Calculated properties

formula	system	functional	remark	binding energy to a neighbouring W vacancy (positive if they attract) [eV]	barrier to hop into a neighbouring W vacancy [eV]
Au on W's site in amorphous Ni55W45	mean over sites	RPBE on r²SCAN geometries	not checked against measurements; a learned potential made the glass; only 1 site gave a value; sites were chosen for an easy hop of the host's atom	0.31	0.27